| Formula | System | Theory | Remark | Result |
|---|---|---|---|---|
| Ru(0001)-p(2×2)-O (θ = 1/4, hcp sites) | C atom (bonded to 2 O and C) of intact adsorbed acetic acid, θ = 0.99 nm⁻² | PBEsol ΔSCF on r²SCAN+rVV10 geometries | - | C 1s BE (vs. E_F, one-point calibration to experiment) 287.58 eV |
| otherwise clean Si(001)-2×1 | reaction SiH2Cl* → SiHCl* + H* (decomposition of an adsorbed fragment; the group's H moves to a surface Si atom that is three or more bonds from its site, and its Si atom bonds to a surface Si atom that is two bonds from its site) at the two atoms of one dimer (Si-SiH2Cl and Ge-Cl), 2.36 nm² cell | r²SCAN+rVV10 | not checked against measurements; a bare dimer is flat rather than buckled in some state | energy of the products relative to the reactants -0.66 eV; ΔE_rxn, product at the best site found -0.87 eV |
| amorphous In-Ga-Zn oxide (In:Ga:Zn = 2:1:1) | O atom (bonded to 3 In and 1 Ga; 2.99 Å from the defect) at an O vacancy (charge 0; the missing O was bonded to 3 In and 1 Zn; nearest metals Zn at 1.7 Å, In at 2.1 Å, In at 2.1 Å, In at 2.6 Å and In at 3.5 Å) | r2SCAN meta-GGA | not checked against measurements; a learned potential made the glass; with the core hole its sign may differ | O 1s binding energy shift in the initial-state approximation, relative to the O mean in the pristine film -0.16 eV; O 1s BE shift (initial state only, same atom, defective minus pristine) 0.04 eV |
| single fluorine atom on an unsupported h-BN monolayer missing one boron atom | position: landing site | r²SCAN+rVV10 | - | absolute height relative to the sheet midplane 1.29 Å; q_Bader(F) -0.37 e; magnetic moment in the PAW sphere of F 0.00 μB; shortest guest–sheet F–N distance 1.42 Å; maximum atomic displacement in the sheet 0.78 Å; M_tot (spin) 0.00 μ_B |